Calculated properties

Within GW (G0W0@r²SCAN), Nb2AsP (C2) (remark: doubtful: the k-points may have missed a band edge, or a crossing of bands) is found to have a theoretical widest band gap in the vicinity of the Fermi level of 0.238 eV and a theoretical energy of the lowest unoccupied state relative to the highest occupied state of 0.238 eV.
Within hybrid DFT (HSE06), a substitutional tin impurity at the niobium site (Sn_Nb) in rhombohedral potassium niobium oxide (1 in 7) is found to have a theoretical widest band gap in the vicinity of the Fermi level of 3.410 eV, a theoretical energy of the lowest unoccupied state relative to the highest occupied state of 0.000 eV, a net spin magnetic moment per cell of 0.999 μ_B and a highest spin magnetic moment among all atomic sites of 0.095 μ_B.